Computed values

Formula, Symmetry, Functional, Remark, Result
LaNi₅In₇, Imm2, DFT (r2SCAN), -, ΔEf -0.23 eV atom⁻¹
YCoC₂, Amm2, DFT (r2SCAN), -, mean Y Bader volume 13.3 Å^3; mean Co Bader volume 12.7 Å^3; mean C Bader volume 10.9 Å^3
CeVAsO, P4/nmm, DFT (r2SCAN), -, Ce 5d PDOS at EF (states/eV/Ce atom) 0.10; Ce 4f PDOS at EF (states/eV/Ce atom) 1.46; V 3d PDOS at EF (states/eV/V atom) 0.55; As 4s PDOS at EF (states/eV/As atom) 0.002; As 4p PDOS at EF (states/eV/As atom) 0.049; O 2p PDOS at EF (states/eV/O atom) 0.039
Ba3Ga2Si4, C2/m, DFT (r2SCAN), -, CIELAB lightness L* 65; CIE 1976 a* coordinate -4; CIE b* -4; C*ab 6
Y₃ScMg, C2/m, DFT (r2SCAN), -, theoretical bandgap 0.00 eV
Ag2InGaS4, I-4, r²SCAN shifted to the HSE06 gap, -, real part of the refractive index at 589 nm with the electric field perpendicular to c 2.77; refractive index along the c axis at 589 nm 2.65
CaLa₄Mg₂, R-3m, DFT (r2SCAN), "metallic, and in good metals electrons carry most of the heat", Pugh ratio (K/G) 1.95; longitudinal sound velocity 3.27 km s⁻¹; transverse wave speed cT 1.80 km s⁻¹; average elastic wave velocity vm 2.01 km s⁻¹; Debye temperature TD 183 K; amorphous limit of the lattice thermal conductivity 0.36 W/m-K
Cs₂AuICl₆, I4/mmm, r²SCAN+rVV10, -, theoretical minimum direct band gap with spin-orbit coupling 0.33 eV
Ca₂Pt₇AlSi₃, I-4m2, DFT (r2SCAN), -, cell volume per atom 17.1 Å³ per atom
Zn₆As₅, R-3c, DFT (r2SCAN), -, theoretical bandgap 0.00 eV
AuAlBi, P4/nmm, DFT (r2SCAN), -, ΔEf -0.15 eV atom⁻¹
Ag₂Zn₈Al₃, P2/m, DFT (r2SCAN), -, average Ag Bader charge -0.50 e; average Zn Bader charge -0.15 e; average Al Bader charge 0.74 e